When the (100) surface of In1 Pd8 Sb2 [C2/m] (slab: large) is calculated with RPBE, the *OCH$_{3}$ adsorption energy ΔE from RPBE is 0.87 eV.